H interstitial near the Al2O3/4H-SiC(0001) interface, 4.9 Å into the amorphous Al2O3 from interface 1, the Si face, (0001), of 4H-SiC against Al2O3, bonded to 1 O at charge +1, bonded to 2 Al at charge -1 by HISS (remark: one site in one model; a metastable level in HSE06; its depth differs with its charge; the same calculation in HSE06 missed its lab check) -> (0/-1) charge transition level above the VBM of 4H-SiC 0.35 eV
α-Al2O3 (R-3c), vacancy of Al, charge +1, spin 1, about C1 symmetry, nucleus: Al with 6 O at 1.82 to 1.98 Å, 1.93 Å from the atom with the most spin by r2SCAN on HSE06 geometries (remark: the state is in doubt; the isotropic part lacks core polarization) -> ²⁷Al isotropic hyperfine coupling constant -10.9 MHz, ²⁷Al anisotropic hyperfine constant b (A∥ = a + 2b) 0.54 MHz
amorphous SiO2 surface with an OH density of 4.1 nm⁻², reaction C4H12NSi* + H2O → C4H13NOSi + H* at a full inhibitor layer of bis(dimethylamino)dimethylsilane (bound by SiMe2(NMe2)2 + H* → SiC4H12N* + C2H7N; 2.1 per nm²), 1.45 nm² surface unit cell, gas-phase pressure of 10 Pa by transition-state theory on ωB97M-V//r2SCAN+rVV10 (remark: r2SCAN+rVV10 missed its lab check on layers' densities and losses; one patch of a glass that a learned potential made; the loss may only thin the layer; the slab has a lower form) -> log10 of the net turnover frequency in s⁻¹ at 150 °C, neglecting competing reactions -12.5, log10 of the net turnover frequency in s⁻¹ at 250 °C, neglecting competing reactions -10.2, log10 of the net turnover frequency in s⁻¹ at 350 °C, neglecting competing reactions -8.6, log10 of the net turnover frequency in s⁻¹ at 450 °C, neglecting competing reactions -7.4
breakdown of CH2C(O)CHC(C)O already adsorbed on ruthenium (0001) into CH2C(CH)O* and CCO* by harmonic transition-state theory on r2SCAN+rVV10//rev-vdW-DF2 (remark: the same calculation in rev-vdW-DF2 missed its lab check on barriers) -> lg(k_fwd/s⁻¹) at 200 °C 3.6, lg(k_fwd/s⁻¹) at 300 °C 5.5, lg(k_fwd/s⁻¹) at 400 °C 6.9, log10(k_rev/s⁻¹) at 300 °C, per site at unit coverages 4.8
InGaZnO4 in a low-density amorphous state at 5.53 g/cm³, In atom (bonded to 5 O at 2.08 to 2.17 Å), defect-free quenched configuration #6 by r2SCAN with semicore states (remark: such values missed their lab check, which had only other elements; a learned potential made the glass; the sign means little, as η is near 1) -> C_Q(¹¹⁵In) 151 MHz
conversion of adsorbed CH3OH and adsorbed chlorine into adsorbed CH3O and adsorbed HCl on W(110) by harmonic transition-state theory on rev-vdW-DF2 (remark: this method missed its lab check on barriers) -> base-10 logarithm of the per-site forward rate constant in s⁻¹ at 200 °C and unit coverages 0.8, base-10 logarithm of the per-site forward rate constant in s⁻¹ at 300 °C and unit coverages 3.2, base-10 logarithm of the per-site forward rate constant in s⁻¹ at 400 °C and unit coverages 4.9, log10(k_rev/s⁻¹) at 300 °C, per site at unit coverages 9.4
clean Ge(001)-2×1 at an in-plane strain of +1.5%, reaction GeH4(g) → GeH3* + H* (dissociative adsorption) at the two atoms of one dimer (bare Ge and bare Ge), surface cell area 2.64 nm² by RPBE//r2SCAN+rVV10 (remark: not checked against measurements) -> adsorption energy before reaction, E(adsorbed) − E(separated) 0.17 eV, reaction energy ΔE, separated reactants → product -0.97 eV
amorphous Si3N4 with surface densities of 4.3 NH2 and 4.3 NH per nm², reaction N-H* + Ru(tmm)(CO)3 → N-Ru(CO)3(tmm·H)* (Ru(tmm)(CO)3 = tricarbonyl(trimethylenemethane)ruthenium) at a full inhibitor layer of butylamine (bound by BuNH2 → C4H11N*; 1.7 per nm²), 1.16 nm² surface unit cell, gas-phase pressure of 10 Pa by transition-state theory on HSE06-D3(BJ)//r2SCAN+rVV10 (remark: not checked against measurements; a higher saddle may lie on the way; an unconfirmed saddle; its edge-sharing tetrahedra may be unusually reactive; one patch of a glass that a learned potential made; the slab has a lower form; with estimated vibrations) -> Arrhenius activation energy referenced to the adsorbed state at 250 °C 1.38 eV, log10 k_fwd (k_fwd in s⁻¹, adsorbed reactant) at 250 °C -1.0, log10 of the one-way (forward) rate per site in s⁻¹ at 250 °C, with no reverse reaction -7.9
planar-constrained layered hexagonal phase of AlN with scandium occupying entire c-axis columns at a cation fraction of 16.7%, no applied stress or strain, modeled with an Al40Sc8N48 cell by r2SCAN+rVV10 -> unit-cell edge length a 3.350 Å, c 4.243 Å
gaseous SeMe(NCO), name: (isocyanato)(methyl)selenium by ωB97X-D3(BJ) -> ZPE correction 1.389 eV, lowest normal-mode frequency (harmonic) 28 cm^-1, harmonic wavenumber of the highest-frequency mode 3200 cm^-1
SnF4(001) surface, reaction Sn* + 4 F* + 2 HNMe2(g) → Sn vacancy + SnF2(NMe2)2(g) + 2 HF(g) at a top Sn atom (originally bonded to 6 F), surface unit cell of 1.65 nm² by ωB97M-V//r2SCAN+rVV10 (remark: r2SCAN+rVV10 missed its lab check on which materials etch) -> overall reaction energy, normalised to the number of atoms removed 5.03 eV
monoclinic HfO2, S_O, O site, CN = 3 (Hf), d_avg = 2.08 Å, M = 1 μB (q = +3), 0 μB (q = +2) by HSE06 (remark: it has rearranged away from the named sites; one charge is never the lowest (negative U); the host also self-traps holes; such energies were too low in their lab check) -> vertical optical transition energy for hole ionization at q = +3 2.39 eV